According to r2SCAN+rVV10, rhombohedral AgBiTe2 [R-3m] has an energy of formation of -0.18 eV/atom.
At the r2SCAN meta-GGA level, TlPr2MnTe5 [C2/m] shows an energy of formation of -1.09 eV/atom.
According to r2SCAN meta-GGA, monoclinic BaLaO2 [P2/m] has an energy of formation of -2.89 eV/atom.
At the r2SCAN meta-GGA level, MgSiO3 [R-3] (no spin) shows an energy of formation of -2.93 eV/atom. Experiment gives MgSiO3 (I) a formation enthalpy of -1548.9 kJ/mol, or -3.2107 eV/atom (298.15 K, HF solution calorimetry).
According to r2SCAN+rVV10, rhombohedral MgTeO3 [R-3] has an energy of formation of -1.94 eV/atom.
At the r2SCAN+rVV10 level, AgBi2Te4 [P-3m1] shows an energy of formation of -0.06 eV/atom.
At the r2SCAN meta-GGA level, monoclinic Cs3C2Br [Cm] shows an energy of formation of -0.48 eV/atom.
According to r2SCAN meta-GGA, tetragonal BPS4 [I-4] has an energy of formation of -0.35 eV/atom.